Simulation summary

formula, symmetry, system, theory, remark, result
"NH2-, OH- and NH-terminated amorphous Si2N2O (1.7, 3.4 and 3.4 per nm², respectively)", -, "C atom (bonded to 3 H and Al; one of 3 alike) of intact adsorbed AlMe3, θ = 0.85 nm⁻²", PBEsol ΔSCF on r2SCAN+rVV10 geometries, "not checked against measurements; one small patch, and a learned potential made the glass; the surface is metastable, as it has a lower form", C 1s XPS chemical shift vs. gas-phase Al(CH3)3 (its C bonded to 3 H and Al) -1.60 eV
alpha-quartz SiO2, P3221, "C on O's site next to interstitial Li, charge -1, atom: C with 3 Si at 1.75 to 1.77 Å, part of the defect", r2SCAN ΔSCF, such values missed their lab check, ΔE_B(C 1s) relative to C_Si (q = 0) -11.53 eV; initial-state contribution to the C 1s core-level shift relative to substitutional C on the Si site in charge state 0 -10.40 eV; final-state relaxation contribution to the C 1s BE shift (reference: C on the Si sublattice at charge 0) -1.13 eV
clean m-HfO2(-111), -, "C atom (bonded to 3 H and C) of intact adsorbed Pt(MeCp)Me3, θ = 0.76 nm⁻²", PBEsol ΔSCF on r2SCAN+rVV10 geometries, not checked against measurements, core-level C 1s binding-energy shift (relative to C bonded to 3 H and C in gaseous Pt(MeCp)Me3) -0.51 eV
"bare Si(111), with adatoms and rest atoms (2×2)", -, "C atom (in C2H4O2; bonded to 2 O and C, and to Si of the surface) of reacted acetic acid (inserted into a surface Si-Si bond), coverage 0.65 per nm²", HSE06 ΔSCF on r2SCAN+rVV10 geometries, not checked against measurements; the real surface's full reconstruction is left out; other products may be lower, C 1s core-level shift with respect to C bound to 2 O and another C in gaseous AcOH -3.71 eV